Computed values

Task: estimate the PBEsol result for Cd$_{2}$MgZnS$_{2}$Se$_{2}$ [P3m1] (1/1 SL).
Answer: volume 24.5 Å³/atom

Task: estimate the PBEsol result for RuPtNi2Si4 [Pm].
Answer: volume 13.0 Å³/atom